When Al2GaN3 (P3m1, No. 156) (temperature: 300) is calculated with Boltzmann equation in PET-MAD (on a structure that the potential relaxed and DFT didn't), the mean LTC at 300 K (phonon Boltzmann equation, machine-learned force field) is 117.4 W m-1 K-1, the highest principal lattice thermal conductivity at 300 K from the Peierls–Boltzmann equation with a machine-learned force field is 147.6 W m-1 K-1, the smallest principal value of the MLIP-based BTE lattice thermal conductivity tensor at 300 K is 57.1 W m-1 K-1, the direction-averaged LTC in the isotopically pure limit at 300 K (MLP-based phonon BTE) is 125.3 W m-1 K-1 and the phonon mean free path at which the normalized cumulative κL reaches 0.5 (BTE with an MLFF, T = 300 K) is 135.7 nm. When NiBaO2 (Cmcm, No. 63) (temperature: 300) is calculated with Boltzmann equation in PET-MAD (on a structure that the potential relaxed and DFT didn't), the mean LTC at 300 K (phonon Boltzmann equation, machine-learned force field) is 5.60 W m-1 K-1, the highest principal lattice thermal conductivity at 300 K from the Peierls–Boltzmann equation with a machine-learned force field is 11.40 W m-1 K-1, the smallest principal value of the MLIP-based BTE lattice thermal conductivity tensor at 300 K is 2.50 W m-1 K-1, the MLIP-based Boltzmann-transport lattice thermal conductivity anisotropy (highest/lowest direction) at 300 K is 4.57, the direction-averaged LTC in the isotopically pure limit at 300 K (MLP-based phonon BTE) is 5.80 W m-1 K-1 and the mode-averaged relative phonon linewidth ⟨Γ/ω⟩ (MLFF + BTE, 300 K) is 2.2 %. We ran Boltzmann equation in PET-MAD, on a structure that the potential relaxed and DFT didn't on OsThTe3 (Cmcm, No. 63) (temperature: 300) and found that its mean LTC at 300 K (phonon Boltzmann equation, machine-learned force field) is 2.76 W m-1 K-1, its highest principal lattice thermal conductivity at 300 K from the Peierls–Boltzmann equation with a machine-learned force field is 3.59 W m-1 K-1, its smallest principal value of the MLIP-based BTE lattice thermal conductivity tensor at 300 K is 2.12 W m-1 K-1, its MLIP-based Boltzmann-transport lattice thermal conductivity anisotropy (highest/lowest direction) at 300 K is 1.69, its direction-averaged LTC in the isotopically pure limit at 300 K (MLP-based phonon BTE) is 2.79 W m-1 K-1 and its mode-averaged relative phonon linewidth ⟨Γ/ω⟩ (MLFF + BTE, 300 K) is 1.2 %. We ran Boltzmann equation in PET-MAD, on a structure that the potential relaxed and DFT didn't on PdK2F4 (C2/m, No. 12) (temperature: 300) and found that its mean LTC at 300 K (phonon Boltzmann equation, machine-learned force field) is 1.89 W m-1 K-1, its highest principal lattice thermal conductivity at 300 K from the Peierls–Boltzmann equation with a machine-learned force field is 2.20 W m-1 K-1, its smallest principal value of the MLIP-based BTE lattice thermal conductivity tensor at 300 K is 1.30 W m-1 K-1, its MLIP-based Boltzmann-transport lattice thermal conductivity anisotropy (highest/lowest direction) at 300 K is 1.69, its direction-averaged LTC in the isotopically pure limit at 300 K (MLP-based phonon BTE) is 1.90 W m-1 K-1 and its mode-averaged relative phonon linewidth ⟨Γ/ω⟩ (MLFF + BTE, 300 K) is 5.0 %. We ran Boltzmann equation in PET-MAD, on a structure that the potential relaxed and DFT didn't on MgB2C2 (Pbcn, No. 60) (temperature: 300) and found that its mean LTC at 300 K (phonon Boltzmann equation, machine-learned force field) is 30.06 W m-1 K-1, its highest principal lattice thermal conductivity at 300 K from the Peierls–Boltzmann equation with a machine-learned force field is 40.94 W m-1 K-1, its smallest principal value of the MLIP-based BTE lattice thermal conductivity tensor at 300 K is 10.38 W m-1 K-1, its MLIP-based Boltzmann-transport lattice thermal conductivity anisotropy (highest/lowest direction) at 300 K is 3.95, its direction-averaged LTC in the isotopically pure limit at 300 K (MLP-based phonon BTE) is 33.90 W m-1 K-1 and its mode-averaged relative phonon linewidth ⟨Γ/ω⟩ (MLFF + BTE, 300 K) is 0.9 %. When ScZn2RbS4 (P-3m1, No. 164) (temperature: 300) is calculated with Boltzmann equation in PET-MAD, on a structure that the potential relaxed and DFT didn't, the mean LTC at 300 K (phonon Boltzmann equation, machine-learned force field) is 5.99 W m-1 K-1, the highest principal lattice thermal conductivity at 300 K from the Peierls–Boltzmann equation with a machine-learned force field is 7.26 W m-1 K-1, the smallest principal value of the MLIP-based BTE lattice thermal conductivity tensor at 300 K is 3.43 W m-1 K-1, the MLIP-based Boltzmann-transport lattice thermal conductivity anisotropy (highest/lowest direction) at 300 K is 2.12, the direction-averaged LTC in the isotopically pure limit at 300 K (MLP-based phonon BTE) is 6.11 W m-1 K-1 and the mode-averaged relative phonon linewidth ⟨Γ/ω⟩ (MLFF + BTE, 300 K) is 1.8 %. When ThLaN2I (I4mm, No. 107) (temperature: 300) is calculated with Boltzmann equation in PET-MAD, on a structure that the potential relaxed and DFT didn't, the mean LTC at 300 K (phonon Boltzmann equation, machine-learned force field) is 7.76 W m-1 K-1, the highest principal lattice thermal conductivity at 300 K from the Peierls–Boltzmann equation with a machine-learned force field is 10.80 W m-1 K-1, the smallest principal value of the MLIP-based BTE lattice thermal conductivity tensor at 300 K is 1.68 W m-1 K-1, the MLIP-based Boltzmann-transport lattice thermal conductivity anisotropy (highest/lowest direction) at 300 K is 6.43, the direction-averaged LTC in the isotopically pure limit at 300 K (MLP-based phonon BTE) is 7.76 W m-1 K-1 and the mode-averaged relative phonon linewidth ⟨Γ/ω⟩ (MLFF + BTE, 300 K) is 1.3 %. When dolomite (CaMgC2O6) (temperature: 300) is calculated with Boltzmann equation in PET-MAD, on a structure that the potential relaxed and DFT didn't, the mean LTC at 300 K (phonon Boltzmann equation, machine-learned force field) is 6.75 W m-1 K-1, the highest principal lattice thermal conductivity at 300 K from the Peierls–Boltzmann equation with a machine-learned force field is 7.06 W m-1 K-1, the smallest principal value of the MLIP-based BTE lattice thermal conductivity tensor at 300 K is 6.12 W m-1 K-1, the MLIP-based Boltzmann-transport lattice thermal conductivity anisotropy (highest/lowest direction) at 300 K is 1.15, the direction-averaged LTC in the isotopically pure limit at 300 K (MLP-based phonon BTE) is 6.80 W m-1 K-1 and the mode-averaged relative phonon linewidth ⟨Γ/ω⟩ (MLFF + BTE, 300 K) is 2.0 %. In experiments on it, the thermal conductivity is 5.51 W/(m K) (dolomite, average over directions). We ran Boltzmann equation in PET-MAD (on a structure that the potential relaxed and DFT didn't) on RhAuO2 (R-3m, No. 166) (temperature: 300) and found that its mean LTC at 300 K (phonon Boltzmann equation, machine-learned force field) is 77.60 W m-1 K-1, its highest principal lattice thermal conductivity at 300 K from the Peierls–Boltzmann equation with a machine-learned force field is 78.80 W m-1 K-1, its smallest principal value of the MLIP-based BTE lattice thermal conductivity tensor at 300 K is 75.2 W m-1 K-1, its MLIP-based Boltzmann-transport lattice thermal conductivity anisotropy (highest/lowest direction) at 300 K is 1.05, its direction-averaged LTC in the isotopically pure limit at 300 K (MLP-based phonon BTE) is 77.60 W m-1 K-1 and its mode-averaged relative phonon linewidth ⟨Γ/ω⟩ (MLFF + BTE, 300 K) is 0.4 %. We ran Boltzmann equation in PET-MAD, on a structure that the potential relaxed and DFT didn't on Al2Cu2Ca3As4 (R-3m, No. 166) (temperature: 300) and found that its mean LTC at 300 K (phonon Boltzmann equation, machine-learned force field) is 5.46 W m-1 K-1, its direction-averaged LTC in the isotopically pure limit at 300 K (MLP-based phonon BTE) is 5.51 W m-1 K-1, its mode-averaged relative phonon linewidth ⟨Γ/ω⟩ (MLFF + BTE, 300 K) is 1.2 %, its coherence fraction κC/κL at 300 K (MLIP, BTE) is 4 %, its 4ph share of the total scattering rate of heat-carrying phonons at 300 K (phonon BTE with an ML potential) is 7 % and its phonon mean free path at which the normalized cumulative κL reaches 0.5 (BTE with an MLFF, T = 300 K) is 25.0 nm. We ran Boltzmann equation in PET-MAD, on a structure that the potential relaxed and DFT didn't on ZnBrCl (Pna21, No. 33) (temperature: 300) and found that its mean LTC at 300 K (phonon Boltzmann equation, machine-learned force field) is 0.82 W m-1 K-1, its highest principal lattice thermal conductivity at 300 K from the Peierls–Boltzmann equation with a machine-learned force field is 0.93 W m-1 K-1, its smallest principal value of the MLIP-based BTE lattice thermal conductivity tensor at 300 K is 0.64 W m-1 K-1, its MLIP-based Boltzmann-transport lattice thermal conductivity anisotropy (highest/lowest direction) at 300 K is 1.45, its direction-averaged LTC in the isotopically pure limit at 300 K (MLP-based phonon BTE) is 0.82 W m-1 K-1 and its mode-averaged relative phonon linewidth ⟨Γ/ω⟩ (MLFF + BTE, 300 K) is 3.9 %. When LuSF (Pnma, No. 62) (temperature: 300) is calculated with Boltzmann equation in PET-MAD, on a structure that the potential relaxed and DFT didn't, the mean LTC at 300 K (phonon Boltzmann equation, machine-learned force field) is 3.66 W m-1 K-1, the highest principal lattice thermal conductivity at 300 K from the Peierls–Boltzmann equation with a machine-learned force field is 4.77 W m-1 K-1, the smallest principal value of the MLIP-based BTE lattice thermal conductivity tensor at 300 K is 2.47 W m-1 K-1, the MLIP-based Boltzmann-transport lattice thermal conductivity anisotropy (highest/lowest direction) at 300 K is 1.93, the direction-averaged LTC in the isotopically pure limit at 300 K (MLP-based phonon BTE) is 3.66 W m-1 K-1 and the mode-averaged relative phonon linewidth ⟨Γ/ω⟩ (MLFF + BTE, 300 K) is 2.6 %. We ran Boltzmann equation in PET-MAD, on a structure that the potential relaxed and DFT didn't on ZnCaNI (Cmcm, No. 63) (temperature: 300) and found that its mean LTC at 300 K (phonon Boltzmann equation, machine-learned force field) is 6.72 W m-1 K-1, its highest principal lattice thermal conductivity at 300 K from the Peierls–Boltzmann equation with a machine-learned force field is 11.65 W m-1 K-1, its smallest principal value of the MLIP-based BTE lattice thermal conductivity tensor at 300 K is 2.46 W m-1 K-1, its MLIP-based Boltzmann-transport lattice thermal conductivity anisotropy (highest/lowest direction) at 300 K is 4.73, its direction-averaged LTC in the isotopically pure limit at 300 K (MLP-based phonon BTE) is 7.00 W m-1 K-1 and its mode-averaged relative phonon linewidth ⟨Γ/ω⟩ (MLFF + BTE, 300 K) is 1.4 %. When ThRb2O3 (C2/m, No. 12) (temperature: 300) is calculated with Boltzmann equation in PET-OMat, on a structure that the potential relaxed and DFT didn't, the mean LTC at 300 K (phonon Boltzmann equation, machine-learned force field) is 1.51 W m-1 K-1, the highest principal lattice thermal conductivity at 300 K from the Peierls–Boltzmann equation with a machine-learned force field is 1.95 W m-1 K-1, the smallest principal value of the MLIP-based BTE lattice thermal conductivity tensor at 300 K is 1.18 W m-1 K-1, the MLIP-based Boltzmann-transport lattice thermal conductivity anisotropy (highest/lowest direction) at 300 K is 1.65, the direction-averaged LTC in the isotopically pure limit at 300 K (MLP-based phonon BTE) is 1.52 W m-1 K-1 and the mode-averaged relative phonon linewidth ⟨Γ/ω⟩ (MLFF + BTE, 300 K) is 3.9 %. When TaKB2O6 (R-3, No. 148) (temperature: 300) is calculated with Boltzmann equation in PET-MAD, on a structure that the potential relaxed and DFT didn't, the mean LTC at 300 K (phonon Boltzmann equation, machine-learned force field) is 2.65 W m-1 K-1, the highest principal lattice thermal conductivity at 300 K from the Peierls–Boltzmann equation with a machine-learned force field is 3.47 W m-1 K-1, the smallest principal value of the MLIP-based BTE lattice thermal conductivity tensor at 300 K is 1.01 W m-1 K-1, the MLIP-based Boltzmann-transport lattice thermal conductivity anisotropy (highest/lowest direction) at 300 K is 3.42, the direction-averaged LTC in the isotopically pure limit at 300 K (MLP-based phonon BTE) is 2.68 W m-1 K-1 and the mode-averaged relative phonon linewidth ⟨Γ/ω⟩ (MLFF + BTE, 300 K) is 4.0 %. When HfAlF7 (Cmme, No. 67) (temperature: 300) is calculated with Boltzmann equation in PET-MAD, on a structure that the potential relaxed and DFT didn't, the mean LTC at 300 K (phonon Boltzmann equation, machine-learned force field) is 7.18 W m-1 K-1, the highest principal lattice thermal conductivity at 300 K from the Peierls–Boltzmann equation with a machine-learned force field is 10.03 W m-1 K-1, the smallest principal value of the MLIP-based BTE lattice thermal conductivity tensor at 300 K is 5.10 W m-1 K-1, the MLIP-based Boltzmann-transport lattice thermal conductivity anisotropy (highest/lowest direction) at 300 K is 1.97, the direction-averaged LTC in the isotopically pure limit at 300 K (MLP-based phonon BTE) is 7.19 W m-1 K-1 and the mode-averaged relative phonon linewidth ⟨Γ/ω⟩ (MLFF + BTE, 300 K) is 2.5 %.